Within ωB97X-D3(BJ), gaseous SiH2(NEt2)⁺ (singlet, cation of: (diethylamido)dihydridosilicon) is found to have a center–ligand internuclear distance R(Si–H) of 1.468 Å, a R_Si–N of 1.633 Å, an angle subtended at Si by two H atoms of 123 degrees and an angle subtended at Si by H and N of 119 degrees.